| Compound | Case | Theory | Bond length of the newly formed Si–Br bond in the product state [Å] | Bond length of the newly formed Si–H bond in the product state [Å] |
|---|---|---|---|---|
| mono-H-terminated Si(100)-(2×1) (one H bonded to each dimer atom) | etch step (*Si)2(*SiH)SiH + HBr(g) → (*Si)(*SiH)SiHBr + *SiH (HBr breaking the Si-Si back bond), 1.18 nm² surface cell | r²SCAN+rVV10 | 2.25 | 1.48 |